With DFT-r2SCAN, we obtain for Ni3Ir2Co4 [C2/m, No. 12] a mean interatomic distance between iridium and its 12 nearest neighbouring atoms of 2.554 Å and a mean interatomic distance between cobalt and its 12 nearest neighbouring atoms of 2.548 Å.